Calculated properties

| crystal | symmetry | system | theory | remark | IP [eV] |
|---|---|---|---|---|---|
| SrCuAs | P6_3/mmc, hexagonal | (11-20) face, thickness t = 6.3 Å | DFT (r2SCAN) | - | 3.81 |
| Sc4C2SSe | P-6m2 | (11-20) surface, 5.2 Å film | r2SCAN+SOC | - | 4.17 |
| Hf2CN4 | P-3m1, trigonal | (11-20) face, thickness t = 7.0 Å | hybrid DFT (HSE06) | - | 5.67 |
| Zn3STe2 | Imm2, orthorhombic | (1 0 0) face, thickness t = 12.4 Å | DFT (r2SCAN) | - | 5.68 |
| CdZn4S5 | Imm2, orthorhombic | (1 0 0) face, thickness t = 3.8 Å | DFT-LDA | - | 6.37 |
| ZnTa2O6 | P4_2/mnm, tetragonal | (1 0 0) face, thickness t = 9.5 Å | hybrid DFT (HSE06) | - | 8.84 |
| SbVO4 | P21/c | (001) surface, 5.2 Å film | DFT (r2SCAN) | not the ground state | 6.57 |
| WMo2Se4Te2 | - | Bi_Se center (site 2 of 4) in a sheet, substituted fraction x = 1/12 | hybrid DFT (HSE06) | doubtful | 5.69 |
| Li9BiSb2 | Immm, orthorhombic | (0 0 1) face, thickness t = 20.8 Å | DFT-LDA | - | 3.97 |
| Li2PtF6 | P42/mnm | (100) surface, 9.3 Å film | hybrid DFT (HSE06) | - | 8.97 |
| W2SeTe3 | Cm | sheet, 3 layers | r2SCAN+rVV10 | doubtful | 4.31 |
| Cs2Se | - | (010) film, about 10 Å thick, with Rb for the outermost Cs | HSEsol | - | 3.46 |
| ZnInAsTe | R3m, rhombohedral | (11-20) face, thickness t = 6.4 Å | r2SCAN+rVV10 | - | 5.26 |
| K3BP2 | C2/c, monoclinic | (1 1 0) face, thickness t = 18.5 Å | DFT (PBEsol) | - | 2.91 |
| InGaAl3Sb5 | R3m, rhombohedral | (11-20) face, thickness t = 8.8 Å | HISS | - | 5.35 |
| Sr3Al2Ge4 | C2/m, monoclinic | (1 1 0) face, thickness t = 3.9 Å | hybrid DFT (HSE06) | - | 3.03 |